[MACE-MPA-0 (machine-learned potential)] HfSiGe2O8 (P-1) (remark: without LO-TO splitting): top optical phonon = 819 cm-1